Calculated properties

compound	symmetry	system	method	remark	result
monoclinic Ga$_2$O$_3$	-	calcium–lithium defect pair (Ca$_{Ga}$–Li$_{i}$), charge-state-specific ground-state geometry	HSE06	the supercell may bias an open shell's anisotropy; not checked against measurements	ε(+1/0) − E$_{VBM}$ at ΔV/V = -1.5% (hydrostatic) 0.496 eV; ε(+1/0) − E$_{VBM}$ at ΔV/V = +1.5% (hydrostatic) 0.520 eV; (+1/0) charge transition level above the VBM at -2% biaxial strain in the (001) plane 0.512 eV; (+1/0) charge transition level above the VBM at +2% biaxial strain in the (001) plane 0.424 eV; ε(+1/0) − E$_{VBM}$ under [100] uniaxial stress at -1% strain 0.501 eV; ε(+1/0) − E$_{VBM}$ under [100] uniaxial stress at +1% strain 0.504 eV
Ru	P63/mmc	randomly placed Ni atoms on Ru sites, 3.1 per 100 lattice sites	PBEsol	-	RMS atomic displacement from lattice sites 0.01 Å; largest principal strain against the perfect crystal at equal volume, in any cell, uncertain by up to 2 points 0.1 %
monoclinic ZrO$_2$	-	calcium–nitrogen defect pair (Ca$_{Zr}$–N$_{O}$), defect charge +3, O site with CN = 3, C1 point symmetry	PBEsol at r2SCAN's lattice	the structure may be metastable in r2SCAN	average distance between the defect N atom and 2 neighboring O atoms 1.270 Å
1L-WSe$_2$	-	one impact of a neutral 25 eV Ar atom, perpendicular incidence, impact site 0.1 Å from the centre of the largest hollow among the top atoms, path missing one top Se by 1.81 Å and another top Se by 1.94 Å, slab temperature 0 K, at the time of peak projectile force	RPBE on r2SCAN geometries	not checked against measurements; one trajectory, not a mean	E$_{pot}$ − E$_{pot}$(slab at rest, projectile at ∞) 12.53 eV